MgS2 (#205), (001) face, 9.1-Å-thick slab; PET-MAD-S 1.6 (machine-learned potential); E_surf 0.47 J m⁻²
Ga2In2BAs5 (#160), (11-20) face, 8.0-Å-thick slab; r²SCAN; E_surf 0.40 J m⁻²
CdHgZn3Se5 (Imm2), (100) surface, 6.2 Å film; r²SCAN (remark: doubtful: it includes the strain energy of another functional's geometry); E_surf 0.38 J m⁻²
AlGa2B2P5 (#8), (010) face, 3.5-Å-thick slab; r2SCAN+D4; E_surf 0.86 J m⁻²
AuAgK2Te2 (#187), (11-20) face, 4.7-Å-thick slab; PBEsol; E_surf 0.32 J m⁻²
Cd2MgSTe2 (#156), (11-20) face, 8.8-Å-thick slab; r²SCAN; E_surf 0.29 J m⁻²
Pd4W (#87), (001) face, 9.6-Å-thick slab; PET-OMat-S (machine-learned potential); E_surf 2.04 J m⁻²
CuGe2As3 (#44), (100) face, 4.0-Å-thick slab; HSE06 (remark: doubtful: it includes the strain energy of another functional's geometry); E_surf 0.52 J m⁻²
Li4NaNBr2 (#166), (11-20) face, 5.7-Å-thick slab; LDA (remark: doubtful: it includes the strain energy of another functional's geometry); E_surf 0.39 J m⁻²
Al2In3N4As (#160), (11-20) face, 7.0-Å-thick slab; PBEsol; E_surf 0.96 J m⁻²
CuRb2Cl2Br2 (#64), (001) face, 10.7-Å-thick slab; PBEsol; E_surf 0.13 J m⁻²
CdCN2 (#166), (10-10) face, 4.1-Å-thick slab; PET-MAD-S 1.6 (machine-learned potential); E_surf 1.07 J m⁻²
ZrTa5Ru6 (P2/m), (001) surface, 20.4 Å film; PBEsol; E_surf 2.45 J m⁻²
RhZr3N (#63), (110) face, 6.2-Å-thick slab; HSE06 (remark: doubtful: it includes the strain energy of another functional's geometry); E_surf 2.05 J m⁻²
PdMoTa2 (#123), (110) face, 9.1-Å-thick slab; HSE06 (remark: doubtful: it includes the strain energy of another functional's geometry); E_surf 2.35 J m⁻²
AuCuRb2Cl6 (#139), (100) face, 10.5-Å-thick slab; PET-OMat-S (machine-learned potential); E_surf 0.08 J m⁻²
Cu2PtCo (#119), (100) face, 3.7-Å-thick slab; PBEsol; E_surf 2.03 J m⁻²
MoPAs (#12), (110) face, 5.9-Å-thick slab; PET-OMat-S (machine-learned potential); E_surf 1.21 J m⁻²
ScAg3Zn2 (P63/mmc), (10-10) surface, 7.7 Å film; SevenNet-0 (machine-learned potential); E_surf 1.04 J m⁻²
Ag4Cu (P4/nmm), (110) surface, 8.1 Å film; EAM (force field); E_surf 0.97 J m⁻²
Sc2IrCoGa4 (Amm2), (010) surface, 10.2 Å film; PET-OMat-S (machine-learned potential); E_surf 1.45 J m⁻²
Ga3NAsSb (#44), (100) face, 5.6-Å-thick slab; PET-OMat-S (machine-learned potential); E_surf 0.43 J m⁻²
Al7Ga2W2 (#12), (010) face, 8.1-Å-thick slab; HISS+SOC (remark: doubtful: it includes the strain energy of another functional's geometry); E_surf 1.48 J m⁻²
SnCu2Sc2 (#127), (101) face, 6.2-Å-thick slab; r²SCAN; E_surf 1.47 J m⁻²
In2Ir3V (#123), (101) face, 8.4-Å-thick slab; r²SCAN (remark: doubtful: it includes the strain energy of another functional's geometry); E_surf 1.93 J m⁻²
ZnZr2N (#63), (100) face, 4.9-Å-thick slab; PET-OMAD-S (machine-learned potential); E_surf 2.15 J m⁻²
Bi2AgPt (#164), (10-10) face, 7.7-Å-thick slab; r2SCAN+SOC; E_surf 0.53 J m⁻²
Ni8N (#225), (111) face, 12.3-Å-thick slab; HSE06 (remark: doubtful: it includes the strain energy of another functional's geometry); E_surf 0.87 J m⁻²
CoIr (#166), (10-11) face, 9.1-Å-thick slab; HSE12 (remark: doubtful: it includes the strain energy of another functional's geometry); E_surf 2.19 J m⁻²
In3CoSc3Ge2 (#189), (10-10) face, 6.1-Å-thick slab; PBEsol; E_surf 1.16 J m⁻²
Mg2BaS3 (#71), (010) face, 7.7-Å-thick slab; r²SCAN; E_surf 0.50 J m⁻²
Al3Ag (#129), (110) face, 10.2-Å-thick slab; EAM (force field); E_surf 0.97 J m⁻²